Calculated properties

* a Si dangling bond (backed by three Si) near the interface of HfO2 on Si(001), 0.7 Å into the Si from interface 2, the lower (001) face of Si against HfO2, total charge -1, reaction: Si-H → bare Si + H in a nearby bond: r²SCAN (remark: one path at one site in one model; the same calculation in HSE06 missed its lab check) energy of the transition state relative to the neutral passivated site alone and an electron at the conduction edge of Si 1.86 eV